## Ti₂V₃Ga₃ (P6₃/mcm)
PBE results
computed band gap on the k-point mesh, which may exceed the true gap (0 if below 0.1 eV): 0.00 eV